With DFT (r2SCAN), we obtain for Ti2SiCrC4 [P3m1] an isotropic aggregate V_S of 4.288 km s⁻¹ and a Θ_D (elastic) of 627.3 K.